Formula  Symmetry  System  Theory  Result
RbKBi2O4 (100) surface  C2  6.5-Å-thick slab  DFT (r2SCAN)  surface energy 0.44 J m⁻²
Mg2PbF6  P-31m  neutral F vacancy, 27-atom cell, from the pure elements  SevenNet-l3i5 (machine-learned potential)  E_form 5.61 eV